First-principles data

We ran r2SCAN meta-GGA on ReFeRhGe [F-43m] and found that its calculated band gap is 0.0 eV.
When Al₂MoTi₃ [P-3m1, #164] (uniaxially strained by +1.5% along [0001]) is calculated with r2SCAN meta-GGA, the volume is 16 Å³/atom.
We ran PBEsol+DMFT on HfInRhRu [F-43m, #216] and found that its largest lasting moment of a d shell in the paramagnet is 0.063 μB, its largest instantaneous moment of a d shell is 1.434 μB and its mass enhancement of the quasiparticles is 1.115.
When GeNb₇ [I4/mmm, #139] (uniaxially strained by -3% along [110]) is calculated with PET-OMat-S (machine-learned potential), the volume is 18 Å³/atom.
When H₄MgNa₂ [I4/mmm, #139] is calculated with r2SCAN meta-GGA, the lowest optical phonon at the zone centre (negative if imaginary) is 114.2 cm⁻¹.
We ran PET-OMat-S (machine-learned potential) on ErFeGa₅ [P4/mmm, #123] (remark: without LO-TO splitting) and found that its highest zone-center phonon frequency is 264 cm-1.
We ran SevenNet-l3i5 (machine-learned potential) on IrMo₂O₆ [P-3m1, #164] (remark: not the ground state; doubtful: it relaxed to a cell whose proportions differ from the given one's by over 8%) and found that its shear modulus (Hill average) is 69.89 GPa, its Young's modulus (Hill average) is 194.5 GPa, its elastic constant C11 is 443.2 GPa, its elastic constant C12 is 286.5 GPa, its elastic constant C13 is 251.3 GPa and its elastic constant C33 is 305.1 GPa.
When Al₃Cu₂Pd [P4/mmm, #123] is calculated with DFT-LDA (remark: doubtful: it includes the strain energy of another functional's geometry), the formation energy is -0.4 eV/atom.
When Sb₂TeZn [R3m, #160] is calculated with rev-vdW-DF2, the elastic constant C44 is 15.88 GPa and the Poisson's ratio (Hill average) is 0.283.
When CuBSSe [Cc] (at 16 GPa) is calculated with GLLB-SC, the hole mass (harmonic mean over directions) is 0.346 m_e.
When Ir12Co2Ni [I4/m] (+1.6% biaxial strain in the (001) plane) is calculated with MACE-MPA-0 (machine-learned potential), the volume is 14 Å³/atom.
When CoPtSe₄ [P2/m, #10] is calculated with r²SCAN+rVV10, the lattice constant a is 5.007 Å, the lattice constant b is 3.624 Å, the lattice constant c is 6.299 Å, the density is 8.280 g/cm³ and the mean distance to the nearest neighbour is 2.396 Å.
We ran HISS on HfAu4Ag [C2/m] and found that its density of states within about 0.2 eV of the Fermi level is 0.347 states/eV per atom.
When MgBi2O6 [P42/mnm] (+2% biaxial strain in the (001) plane) is calculated with DFT (PBEsol), the reflectance at 589 nm is 22.78 %, the refractive index at 589 nm is 2.667, the extinction coefficient at 589 nm is 0.606 and the refractive index at 193 nm is 2.220.
When AuBa₂Bi₃Pd₄ [P-4m2, #115] is calculated with AM05, the formation energy is -0.6 eV/atom.
When Rb2Na2AuBr2Cl [P2/m] is calculated with DFT-LDA (remark: doubtful), the hole mass (harmonic mean over directions) is 0.838 m_e.
We ran r2SCAN meta-GGA on Cl₆KNaSr₂ [R3, #146] (uniaxially strained by +1.5% along [11-20]) and found that its volume is 31 Å³/atom.
When Bi₂S₃ [Pccn, #56] ((001)-plane biaxial strain: +1.6%) is calculated with r2SCAN meta-GGA, the calculated smallest direct gap is 2.063 eV. Experiment gives Bi2S3 (Pnma) a smallest direct gap of 1.7 eV (electrodeposited film).
We ran rev-vdW-DF2 on O₈S₂Sn [C2/m, #12] (under 3 GPa pressure) and found that its volume is 12 Å³/atom.
We ran M08-SO on HfS₃Sr [Cmcm, #63] and found that its calculated band gap is 4.0 eV.
We ran PBEsol+D3(BJ) on CO₂ [P4₂/mnm, #136] and found that its lowest optical phonon at the zone centre (negative if imaginary) is 93.23 cm⁻¹.
When C₂H₁₂B₂N₂ [P2₁/c, #14] is calculated with HSE06 hybrid DFT, the calculated band gap is 7.6 eV.
We ran MS1 on Hg₂Mg₃Se₅ [I-4m2, #119] (remark: doubtful: it includes the strain energy of another functional's geometry) and found that its formation energy is -0.9 eV/atom.
We ran MS-PBEl on C₁₂H₂₄N₂Te₂ [P-1, #2] (remark: doubtful: it includes the strain energy of another functional's geometry) and found that its formation energy is -0.1 eV/atom.